Simulation summary

formula & method & energy relative to the P41212 structure [meV/atom] \\
\hline
low quartz (SiO$_{2}$) & LDA & -12.48 \\